{"formula": "bilayer with CF on top of SbI₃", "xc": "HSE06 with r2SCAN's spin-orbit shift", "calculated energy gap of SbI₃ [eV]": 2.42, "calculated energy gap of CF [eV]": 4.91}